First-principles data

HSE predicts that a neutral missing Ir atom in Zn2Ir4ZrHf [P4/mmm, tetragonal] (32-atom cell) has a density of states within about 0.4 eV of the Fermi energy of 0.196 states/eV per atom. r2SCAN+SOC gives Mg9LaY2 [R-3m] a density of states within about 0.4 eV of the Fermi energy of 0.807 states/eV per atom. GGA-PBEsol predicts that ZnSr2Ba [C2/m, monoclinic] has a density of states within about 0.4 eV of the Fermi energy of 1.005 states/eV per atom. r²SCAN gives Ti4N [Pm-3m, cubic] a density of states within about 0.4 eV of the Fermi energy of 0.950 states/eV per atom, a Hill shear modulus of 88.97 GPa, a VRH-averaged elastic modulus E of 226.6 GPa, a stiffness matrix element C11 of 269.2 GPa, a stiffness matrix element C12 of 115.7 GPa and a stiffness matrix element C44 of 98.20 GPa. GGA-PBEsol predicts that a Pd-on-Ni substitution (site 1 of 3) in Bi2Ni3Se2 [C2/m, monoclinic] (1 in 12) has a density of states within about 0.4 eV of the Fermi energy of 0.388 states/eV per atom. HSE gives W2V5Ti [I4/mmm, tetragonal] a density of states within about 0.4 eV of the Fermi energy of 1.064 states/eV per atom. r2SCAN+rVV10 gives Mo2W2Ta3P7 [P3m1, trigonal] a density of states within about 0.4 eV of the Fermi energy of 0.335 states/eV per atom. HSE gives NiTi5Zr2Si8 [Pm, monoclinic] a density of states within about 0.4 eV of the Fermi energy of 0.375 states/eV per atom. TM gives a neutral Se antisite on the Ag site (site 3 of 3) in SnAg5Se6 [C2/m, monoclinic] (36-atom cell) a density of states within about 0.4 eV of the Fermi energy of 0.403 states/eV per atom. GGA-PBEsol predicts that a Ga-on-Pt substitution in Pt2B [P6_3/mmc, hexagonal] (1 in 16) has a density of states within about 0.4 eV of the Fermi energy of 0.416 states/eV per atom. r2SCAN+D3(BJ)-ATM predicts that a neutral In vacancy in Ti9ZnIn2 [P4/mmm] (24-atom cell) has a density of states within about 0.4 eV of the Fermi energy of 1.297 states/eV per atom. r²SCAN gives a neutral Sc antisite on the In site in InIr2Sc [Fm-3m, cubic] (32-atom cell) (remark: doubtful: the average over energy may be far from the value at the Fermi level itself, and can even change the other way) a density of states within about 0.4 eV of the Fermi energy of 0.256 states/eV per atom. r²SCAN predicts that Cd substituting for Cu in Mg3Y3PdCuGa [P-6] (16.7% Cd) has a density of states within about 0.4 eV of the Fermi energy of 0.670 states/eV per atom. HSE predicts that Zn2Pd9W [P4/mmm, tetragonal] has a density of states within about 0.4 eV of the Fermi energy of 0.404 states/eV per atom. vdW-DF2 gives Ba5Sb3 [P6_3/mcm, hexagonal] a density of states within about 0.4 eV of the Fermi energy of 0.408 states/eV per atom. OFR2 predicts that Y substituting for Nb in 1T-NbSe2 [P-3m1] (1 in 9) has a density of states within about 0.4 eV of the Fermi energy of 0.543 states/eV per atom. r²SCAN predicts that a P-on-N substitution (site 2 of 2) in Ti3Hf2N4 [P-3m1, trigonal] (1 in 16) has a density of states within about 0.4 eV of the Fermi energy of 0.417 states/eV per atom. HSE gives a Ta-on-Nb substitution (site 1 of 2) in W2Nb2Ti3N7 [P3m1, trigonal] (16.7% Ta) a density of states within about 0.4 eV of the Fermi energy of 0.263 states/eV per atom. HSE gives a neutral Sn antisite on the Ge site (site 6 of 6) in SnGe3 [R3m, rhombohedral] (32-atom cell) a density of states within about 0.4 eV of the Fermi energy of 0.043 states/eV per atom. r²SCAN gives a Pd-on-Al substitution in FeSi-type AlPt (1 in 16) a density of states within about 0.4 eV of the Fermi energy of 0.313 states/eV per atom. GGA-PBEsol predicts that NiPt14V [P4/mmm, tetragonal] has a density of states within about 0.4 eV of the Fermi energy of 1.296 states/eV per atom, a degree of spin polarisation around E_F of -5.55 % and a largest local spin magnetic moment μ_spin of 0.588 μ_B. AM05 predicts that In6As5Sb [P-1, triclinic] has a density of states within about 0.4 eV of the Fermi energy of 0.486 states/eV per atom. HISS predicts that MgMo2Si2 [P4/mbm] has a density of states within about 0.4 eV of the Fermi energy of 0.061 states/eV per atom. HSE predicts that a Ni-on-Hf substitution in dihafnium silicide [I4/mcm, tetragonal] (25% Ni) has a density of states within about 0.4 eV of the Fermi energy of 0.528 states/eV per atom. DFT-LDA gives a neutral C vacancy (next to 6 Ta) in Ta3TiC2Sn2 [P3m1] (32-atom cell) a density of states within about 0.4 eV of the Fermi energy of 0.536 states/eV per atom. r²SCAN gives a neutral Pt antisite on the Fe site in Pt9FeCr2 [P4/mmm, tetragonal] (48-atom cell) a density of states within about 0.4 eV of the Fermi energy of 0.999 states/eV per atom, a degree of spin polarisation around E_F of 35.12 %, a total spin magnetic moment of the cell of 39.46 μ_B and a largest local spin magnetic moment μ_spin of 3.602 μ_B. rSCAN predicts that Ir9Ti2Sc [P4/mmm, tetragonal] has a density of states within about 0.4 eV of the Fermi energy of 0.807 states/eV per atom. r²SCAN predicts that a neutral Sc-on-Al antisite in ScMnAl [Imma] (36-atom cell) has a density of states within about 0.4 eV of the Fermi energy of 0.921 states/eV per atom, a degree of spin polarisation around E_F of -39.14 %, a total spin magnetic moment of the cell of 28.01 μ_B and a largest local spin magnetic moment μ_spin of 2.997 μ_B. BEEF-vdW predicts that Hf2Y4As3P3 [Cm, monoclinic] has a density of states within about 0.4 eV of the Fermi energy of 0.277 states/eV per atom and a mixing energy relative to Y2HfP3 and Y2HfAs3 in the P-3m1 structure of 9.508 meV atom⁻¹. r²SCAN gives a neutral missing Rh atom (site 1 of 2) in Al2RhRu2Ta [P4mm, tetragonal] (48-atom cell) a density of states within about 0.4 eV of the Fermi energy of 0.527 states/eV per atom. r²SCAN gives a neutral N antisite on the C site (next to 5 Hf and 1 Ta) in TaHf4C3N2 [Cm, monoclinic] (30-atom cell) a density of states within about 0.4 eV of the Fermi energy of 0.247 states/eV per atom. r²SCAN predicts that a neutral Hf antisite on the Pt site in ZnPtHfMg [F-43m, cubic] (32-atom cell) has a density of states within about 0.4 eV of the Fermi energy of 0.555 states/eV per atom.